r²SCAN+rVV10 gives SrAg5(11-21)/MnS(100) (remark: this method failed a lab check: work of separation) a work of separation per unit area of 0.861 J/m2.

r²SCAN+rVV10 predicts that cubic NbN(100)/Ca3WO6(010) (remark: this method failed a lab check: work of separation) has a work of separation per unit area of 2.02 J/m2.

r²SCAN+rVV10 with HSE06 band edges gives a Te(10-10)/InVO4(011) stack, fit 2 a VBO (Te − InVO4) of 2.96 eV and a CBO (Te − InVO4) of -1.28 eV.

r²SCAN+rVV10 gives CaCO3(10-14)/CaMgC2O6(10-14) a work of separation per unit area of 1.21 J/m2, a shortest nearest-neighbour distance across the interface of 2.05 Å and an interfacial dipole shift of 0.0357 eV.

r²SCAN+rVV10 gives Ag4SiO4(101)/Sb2Te3(0001) a work of separation per unit area of 0.765 J/m2, a shortest nearest-neighbour distance across the interface of 2.68 Å and an interfacial dipole shift of 0.446 eV.

r²SCAN+rVV10 with HSE06 band edges predicts that the Ag(110)/Ca3PN(110) interface (remark: this method failed a lab check: a barrier's change between two metals on one substrate) has an n-type barrier height of 1.37 eV and a p-type barrier height of 0.252 eV.

r²SCAN+rVV10 gives Ti(0001)/SrGeTeO6(0001) a shortest nearest-neighbour distance across the interface of 1.88 Å and an interfacial dipole shift of 3.69 eV.

r²SCAN+rVV10 with HSE06 band edges predicts that a Sc2Te3(001)/GaAs(110) stack has a VBO (Sc2Te3 − GaAs) of 0.414 eV and a CBO (Sc2Te3 − GaAs) of -0.564 eV.